Simulation summary

[r2SCAN] polar orthorhombic (Pca21) HfO₂ with Ho on 6.25% of the cation sites and compensating vacancies on 1.56% of the O sites, fully relaxed, single Hf₃₀Ho₂O₆₃ SQS: ⟨ε^S⟩, static relative permittivity = 21.7, long-axis (a) static dielectric constant, strain-clamped = 19.1, static dielectric tensor component ε_22 at constant strain = 23.2, κ along the polar axis c (static, fixed strain) = 22.8
[RPBE] MgF₂ (P4₂/mnm), rutile-type, [110] uniaxial tension, all other stress components relaxed (remark: past the first instability in r2SCAN): Cauchy stress at 10% tensile strain = 9.11 GPa, Cauchy stress at 11.2% tensile strain = 9.44 GPa, Cauchy stress at 11.9% tensile strain = 9.56 GPa, Cauchy stress at 12.5% tensile strain = 9.52 GPa, Cauchy stress at 13.8% tensile strain = 9.66 GPa, Cauchy stress at 15% tensile strain = 9.60 GPa
[RPBE//rev-vdW-DF2] reaction Al(Me-amd)(C2H5)2* → Al(Me-amd)(C2H5)* + C2H5* on Al-terminated NiAl(100), Me-amd: N,N'-dimethylacetamidinate: apparent activation barrier, referenced to the gas-phase reactant = -0.54 eV
[r2SCAN] indium gallium oxide (amorphous, 1 In per 5 Ga), Ga atom (bonded to 5 O; to 4 O without the defect; 3.87 Å from the defect) at an O vacancy (charge 0; the missing O was bonded to 3 Ga; nearest metals Ga at 1.9 Å, Ga at 2.2 Å, Ga at 2.4 Å, Ga at 2.6 Å and Ga at 3.9 Å) (remark: not checked against measurements; a learned potential made the glass; with the core hole its sign may differ): initial-state Ga 1s core-level binding energy shift relative to the Ga average in the defect-free film = 0.11 eV, defect-induced initial-state shift in the Ga 1s binding energy of the same atom = -0.28 eV
[r²SCAN+rVV10] shorted metal-ferroelectric-metal structure of Pca2_1 Hf₀.₅Zr₀.₅O₂(001) with W(110) as top and bottom electrodes, 8 cation planes thick, ordered alloy, bcc W strained to fit the film, abrupt single-domain model, polarization counted from cubic fluorite, with Mg in place of all the outermost cations and 1 O removed for each outermost cation at its top interface, polarized away from the top interface (remark: not checked against measurements; the film became distorted at an interface): out-of-plane E-field in the film (negative if depolarizing) = -4.3 MV/cm
[ωB97M-V//ωB97X-D3(BJ)] gas-phase reaction Ru(cyclo[CHCHCHCHN])(EtCp) + Si(CH3)(OSiH3)3 → Ru(cyclo[CHCHCHCHN])(CH3) + Si(OSiH3)3(cyclo[C(CH2CH3)CHCHCHCH]), second reactant: a molecular model of a methyl; surface modeled: a low-k organosilicate (remark: not checked against measurements): H(products) − H(reactants) at 298 K = 366.5 kJ/mol, Gibbs free energy of reaction at 100 °C and 1 bar = 358.7 kJ/mol, Gibbs free energy of reaction at 200 °C and 1 bar = 356.8 kJ/mol, Gibbs free energy of reaction at 300 °C and 1 bar = 354.9 kJ/mol, Gibbs free energy of reaction at 400 °C and 1 bar = 353.0 kJ/mol
[transition-state theory on r²SCAN+rVV10] single Mg atom adsorbed on Al(111) (remark: this method missed its lab check on barriers; only a scale, as the barrier is under 3 kT): adatom hop rate per path along the easy diffusion direction at 25 °C = 5.7e+11 s⁻¹, adatom hop rate per path along the easy diffusion direction at 100 °C = 7.4e+11 s⁻¹, adatom hop rate per path along the easy diffusion direction at 250 °C = 9.8e+11 s⁻¹, adatom hop rate per path along the easy diffusion direction at 400 °C = 1.1e+12 s⁻¹
[RPBE on rescaled r²SCAN geometries] MoSi₂ (I4/mmm), freestanding 1.13-nm-thick (110)-oriented thin film, 5 atomic layers thick, top surface covered by an ordered chlorine overlayer at 5.6 atoms nm⁻², T = 300 K, current ∥ [1-10] (remark: not checked against measurements): ballistic conductance per unit width G/W = 5.43 G₀/nm, area-normalized ballistic conductance = 0.368 ×10¹⁵ S/m², Sharvin conductance per unit area relative to the bulk value = 3.18, ratio of electrical conductivity to that of the bulk for a common constant relaxation time = 2.07, ballistic conductance relative to the clean film along the same crystal direction = 0.959
[rev-vdW-DF2//r²SCAN+rVV10] initially bare tetragonal SrTiO3(001), TiO2-ended, after replacing 7.4 O per nm² by 2 Cl each, removal of one surface atom as TiCl4(g), 1.21 nm² cell (remark: not checked against measurements; a rebuilt layer, which a real surface needn't reach; an upper bound): E_rem, lowest value among the sites found, any ligands sourced from the surface = 1.58 eV
[optB88-vdW//rev-vdW-DF2] layer of O atoms on the Al-terminated (110) facet of D0₂₃-type ZrAl₃, in-plane cell area 1.47 nm² (remark: not checked against measurements): average formation energy per adsorbate at a coverage of 0.7 nm⁻², relative to gas-phase O₂ = -4.43 eV
[r2SCAN] zinc-blende Si₀.₅Ge₀.₅, Ga–vacancy defect pair (Ga_Si–V_Ge), ordered compound, not a random alloy, M_tot(q = +1) = 0 μB, M_tot(q = 0) = 1 μB (remark: the same atoms are lower as another defect; one charge would lose its carrier to a band): mass-weighted structural difference ΔQ = (Σ m_i ΔR_i²)^½ between charge states +1 and 0 = 2.60 amu^½ Å, largest atom displacement on changing charge state, +1/0 = 0.20 Å
[PBEsol ΔSCF on r²SCAN+rVV10 geometries] amorphous Si₂N₂O surface with NH₂, OH and NH densities of 1.7, 3.4 and 3.4 nm⁻², respectively, C atom (in CO; bonded to O, and to N and Si of the surface) of reacted CO (turned into CH2NO (with NH2 from the slab, on Si)), surface concentration Γ = 0.85 nm⁻² (remark: not checked against measurements; one small patch, and a learned potential made the glass; the surface is metastable, as it has a lower form; other products may be lower; less sure, as electrons probably drifted into a level that the hole pulls down): C 1s XPS chemical shift referenced to the C atom bonded to O in the free CO molecule = -4.13 eV
[RPBE//rev-vdW-DF2] reaction Cu(vtms)* → Cu* + vtms* on Al/Cu-terminated θ-CuAl2(101), vtms: vinyltrimethylsilane, SiC5H12 (remark: this method puts whole depositions too far uphill): energy change of the surface reaction, each species adsorbed on its own = 0.00 eV
[harmonic transition-state theory on RPBE//rev-vdW-DF2] the reaction HfCp2* → Hf(Cp)* + (Cp)* on Hf/N-terminated HfN(100) (remark: DFT didn't follow the whole path): log10 k_fwd (s⁻¹) at 200 °C = 6.4, log10 k_fwd (s⁻¹) at 300 °C = 7.7, log10 k_fwd (s⁻¹) at 400 °C = 8.7, log10 of the site-normalized backward rate constant in s⁻¹ at unit coverages, 300 °C = 4.8
[r²SCAN+rVV10] hydroxylated (101) face of α-cristobalite (SiO₂) bearing 4.9 Q³ silanols per nm², etch step (*O)SiCl3 + HCl(g) → *OH + SiCl4(g) (HCl breaking the last Si-O back bond; once the site has reacted with 2 HCl), simulation cell of 1.63 nm²: zero-point energy correction to the barrier relative to the adsorbed reactant = 0.01 eV, zero-point vibrational energy (ZPVE) contribution to the transition state energy relative to isolated reactants = 0.06 eV, zero-point contribution to the adsorption energy of the reactant = 0.05 eV, zero-point vibrational energy (ZPVE) correction to the reaction energy, with reactants and products at infinite separation = 0.11 eV
[r²SCAN+rVV10] five-coordinate site of ScF₃(100), reaction Sc(PEt3)* + PEt3(g) → Sc(PEt3)2* at a top Sc atom (originally bonded to 5 F), surface area of 1.62 nm² per cell (remark: not checked against measurements; a state may be metastable; includes a rearrangement of the surface): reaction energy of ligand uptake = 0.29 eV
[PBEsol] Cu (Fm-3m), fluorine atoms randomly occupying copper lattice sites, concentration of 2.9 per 100 host sites (remark: many defects may have changed form on relaxing): atomic RMSD from ideal lattice sites = 0.09 Å, maximum principal strain relative to the perfect crystal at equal volume, in any cell, ±2 percentage points = 1.0 %
[HSE06] 4H-SiC (P63mc), C on Si's site next to Cl on C's site, on the hexagonal site of C and the quasi-cubic site of Si, net spin 0 μB at charge +1 and 1 μB at charge 0 (remark: depends on the cell's size): E(0/+) - E_VBM = 2.64 eV, E_CBM - E(0/+) = 0.50 eV
[r²SCAN with HSE06 band edges + a polaron self-interaction correction] YAl3N4 (Cm), K on Al's site, an ordered alloy, on the 2a site with 4 N neighbours at a mean 1.95 Å: zero-phonon energy for electron capture at a centre of charge -1 = 2.14 eV, relaxation energy for electron capture in charge state -1 = 0.64 eV, average vibrational quantum for electron capture by a centre of charge -1 = 67 meV, S (Huang–Rhys, lower bound) for e⁻ capture at q = -1 = 9.5, classical energy barrier to non-radiative electron capture by the defect in charge state -1 = 0.87 eV, spectral width of the emission at T = 300 K (e⁻ capture, initial q = -1) = 0.53 eV
[DD-PBE0] substitutional Cl on the O site in amorphous Ga-Zn-O (Ga:Zn = 1:2) (remark: a learned potential made the glass; not checked against measurements): standard deviation over sites of the Fermi level, counted upwards from the conduction band minimum, at which the ion takes two electrons and parts into a neutral O vacancy and a distant ion (charge +1) = 0.21 eV
[r²SCAN+rVV10//rev-vdW-DF2] reaction Ni(iPr-amd)2* → Ni(CH3CH(CH3)NC(CH2)NCH(CH3)CH3)(iPr-amd)* + H* on Ni/Si-terminated NiSi(111) precovered with 3.9 CH3 per nm², 1.54 nm² cell, iPr-amd: N,N'-diisopropylacetamidinate (remark: the same calculation in rev-vdW-DF2 missed its lab check on clean surfaces' barriers; the surface itself rearranges; the layer rearranges into a higher form than its reference, and a lower one may exist): apparent activation barrier, referenced to the gas-phase reactant = 0.10 eV
[r²SCAN+rVV10] bare diamond(100), with symmetric dimers (2×1), C atom (in C5H7O2; bonded to 3 H and C; one of 2 alike) of reacted acetylacetone (enol) (split into C5H7O2 (on C) and H (on C)), coverage 0.99 per nm² (remark: other products may be lower): interatomic distance between bonded C and H atoms = 1.09 Å, length of the C–C bond = 1.50 Å, vertical distance above the highest heavy atom of the adsorbate-free surface = 2.3 Å
[optB88-vdW//rev-vdW-DF2] the reaction Ta(CH3)3Cl2* → Ta(CH2)(CH3)2Cl2* + H* on Si-terminated TaSi2(10-12) precovered with 6.5 I per nm², 1.53 nm² cell (remark: the same calculation in rev-vdW-DF2 missed its lab check on clean surfaces' barriers; the surface itself rearranges; the layer rearranges into a higher form than its reference, and a lower one may exist; the search may have missed a lower arrangement of the layer): apparent activation barrier, referenced to the gas-phase reactant = 1.83 eV
[RPBE] N diffusion along the symmetric tilt grain boundary of hcp Ru with boundary plane (20-21) and tilt axis [1-210] (remark: the same calculation in r2SCAN missed its lab check): total activation energy for diffusion along [1-210] = 0.84 eV, total activation energy for diffusion along [10-1-4] = 2.01 eV, change in diffusion activation energy from bulk to boundary (direction of lowest activation energy) = -0.04 eV, minimum Q_gb plus segregation energy, relative to lattice diffusion = -1.20 eV
[optB88-vdW//rev-vdW-DF2] SiH₃CH₃* → CH₃* + SiH₃* on the Co/Si-terminated CoSi(100) surface with 20.5 preadsorbed Co atoms/nm², in-plane cell area 1.17 nm² (remark: the same calculation in rev-vdW-DF2 missed its lab check on clean surfaces' barriers; a pose with a barely broken bond is lower; an adsorbed state may be short-lived; it may split as it lands; the path may rise further; only an estimate, as no saddle converged; further bonds break past the saddle): energy barrier for the surface reaction from the adsorbed initial state = 0.29 eV
[r²SCAN+rVV10] amorphous InGaZnO₄ slab bearing 6.9 OH per square nanometer of surface, band of the Ga-C stretch of CH3 bonded to Ga (one mode per cell) at the reacting site after the step O-GaMe2* + H2O → O-GaMe(OH)* + CH4 (earlier: GaMe3 binds at O-H and loses Me as CH4), in-plane cell area of 1.2 nm² (remark: such values missed their lab check in r2SCAN+rVV10; one small patch, and a learned potential made the glass; the product may have lower forms): harmonic vibrational wavenumber ν̃ = 602 cm⁻¹, harmonic frequency with H replaced by D = 559 cm⁻¹
[PBEsol] Ti (P6₃/mmc), open [1-100] step on the (0001) surface, vicinal (11-27), 5.1 Å terraces, step height 1 ML, no reconstruction, avg. of 2 alternating steps (remark: the same calculation in r2SCAN+rVV10 missed its lab check): ledge formation energy per edge repeat unit = 560 meV, E_step per unit length = 111.5 meV/Å
[RPBE//rev-vdW-DF2] H₂* → 2 H* on I-precovered Mo(110) (6.2 I/nm²), in-plane cell area 1.12 nm² (remark: not checked against measurements): energy change of the surface reaction, each species adsorbed on its own = -0.99 eV
[HSE06] vacant O site near the interface of orthorhombic-phase Hf₀.₅Zr₀.₅O₂(100) on amorphous Al₂O₃, 0.1 Å into the orthorhombic Hf0.5Zr0.5O2 from interface 2, at a site bonded to 1 Al + 1 Hf + 1 Zr (remark: one site in one model; a metastable level; this method missed its lab check): trap energy E_T − E_V for the +1/0 transition, with respect to the a-Al₂O₃ valence band = 3.48 eV, conduction band minimum of amorphous Al₂O₃ minus the (+1/0) charge transition level = 1.95 eV
[HSE06 on r²SCAN+rVV10 geometries] wz-AlN containing Mg and Hf at overall cation-site fractions of 12.5% and 12.5%, with both dopants limited to every other (0001) cation layer, zero stress, Al₃₆Mg₆Hf₆N₄₈ supercell, lowest-energy unconstrained polarization switching path found for 48 formula units (remark: not checked against measurements): barrier height for polarization switching = 72.2 meV per formula unit
[LAK on r²SCAN geometries] α-Ga₂O₃ (R-3c) doped with Zr on 3.12% of the Ga sites (1.3×10²¹ cm⁻³), non-SOC calculation, ordered array of neutral impurities, host at its undoped r2SCAN lattice constants (remark: not checked against measurements): ΔE_V on doping (host-core aligned) = -0.064 eV, Bloch character retained by the valence band edge = 96 %, Zr contribution to the valence band maximum = 0.1 %, CBM energy of the doped crystal relative to the pristine CBM, after alignment at the host cores = 0.065 eV, Bloch character retained by the conduction band edge = 96 %, Zr contribution to the conduction band minimum = 0.4 %
[r2SCAN] NiSi₂ (Fm-3m), interstitial C (Cᵢ), CH₄ and H₂ partial pressures of 1 bar each, compound formation neglected (remark: not checked against measurements): common logarithm of the equilibrium C-to-host atom ratio in solid solution at 100 °C = -53.7, common logarithm of the equilibrium C-to-host atom ratio in solid solution at 400 °C = -27.1, common logarithm of the equilibrium C-to-host atom ratio in solid solution at 800 °C = -14.5